First-principles data

DD-r2SCAN predicts that a Ru-for-In substitution (Ru_In) in bixbyite diindium trioxide (Ia3̄, no. 206) (In sublattice position coordinated by 6 O atoms, mean separation 2.18 Å, total spin magnetization 2 μB (charge state +1), 1 μB (charge state 0)) (remark: such values missed their lab check) has a vertical excitation energy from the defect level to the CBM, initial charge state 0 of 1.35 eV.
HSE gives a Zn-for-Zr substitution (Zn_Zr) in monoclinic zirconium(IV) oxide (P2₁/c, no. 14) (total magnetic moment 2 μB for q = +2 and 1 μB for q = +1) (remark: the same atoms are lower as another defect; one charge is never the lowest (negative U); the host also self-traps holes; such energies were too low in their lab check) a vertical hole photoionization energy of the defect in charge state +2 of 2.03 eV.
r²SCAN gives As on Si's site next to interstitial H in 4H-SiC (P63mc) (on the quasi-cubic site of Si, net spin 0 μB at charge +2 and 1 μB at charge +1, in a metastable form at charge +2) (remark: one charge is never the lowest (negative U); the pair isn't bound at some charges; such energies were too low in their lab check) a vertical excitation energy from the defect level to the CBM, initial charge state +1 of 2.60 eV.
HSE predicts that a W-for-Hf substitution paired with a Si-for-Hf substitution (W_Hf–Si_Hf) in monoclinic hafnium(IV) oxide (N↑ − N↓ equivalent to 2 μB at q = 0 and 1 μB at q = -1, higher-lying local minimum at q = -1) (remark: such energies were too low in their lab check) has a vertical excitation energy from the defect level to the CBM, initial charge state -1 of 1.73 eV.
HSE gives interstitial O in MgO (Fm-3m) (net spin 1 μB at charge -1 and 0 μB at charge -2) (remark: one charge is never the lowest (negative U); such energies were too low in their lab check) a vertical excitation energy from the defect level to the CBM, initial charge state -2 of 4.16 eV and a photon energy of vertical emission on hole capture at charge -2, if radiative of 2.38 eV.
DD-r2SCAN gives a Co-for-Ti substitution (Co_Ti) in rutile (titanium(IV) oxide) (total magnetic moment 2 μB for q = +1 and 1 μB for q = 0) (remark: one charge is never the lowest (negative U); the same atoms are lower as another defect; depends on the cell's size; the host also self-traps holes; such values missed their lab check) a vertical hole photoionization energy of the defect in charge state +1 of 1.64 eV.
HSE predicts that Mo on Al's site in alpha-Al2O3 (R-3c) (net spin 1 μB at charge -2 and 0 μB at charge -3) (remark: such energies were too low in their lab check) has a vertical excitation energy from the defect level to the CBM, initial charge state -3 of 1.28 eV and a photon energy of vertical emission on hole capture at charge -3, if radiative of 6.83 eV.
r²SCAN predicts that Si on Al's site next to a vacancy of N in wurtzite AlN (P63mc) (net spin 1 μB at charge -1 and 0 μB at charge -2, in a metastable form at charge -2) (remark: one charge is never the lowest (negative U); a lower electronic state was found; such energies were too low in their lab check) has a vertical excitation energy from the defect level to the CBM, initial charge state -2 of 0.80 eV and a photon energy of vertical emission on hole capture at charge -2, if radiative of 4.11 eV.
r²SCAN gives a Rh-for-Hf substitution (Rh_Hf) in ordered Hf₀.₅Zr₀.₅O₂ (Pc, no. 7) (N↑ − N↓ equivalent to 1 μB at q = -4 and 0 μB at q = -5, higher-lying local minimum at q = -4) (remark: it has rearranged away from the named sites; one charge is never the lowest (negative U); such energies were too low in their lab check) a vertical excitation energy from the defect level to the CBM, initial charge state -5 of 1.83 eV.
r²SCAN predicts that Mg on Si's site next to a vacancy of O in α-quartz SiO2 (P3221) (net spin 0 μB at charge 0 and 1 μB at charge -1, in a metastable form at charge -1) (remark: such energies were too low in their lab check) has a vertical excitation energy from the defect level to the CBM, initial charge state -1 of 4.87 eV and a photon energy of vertical emission on hole capture at charge -1, if radiative of 1.74 eV.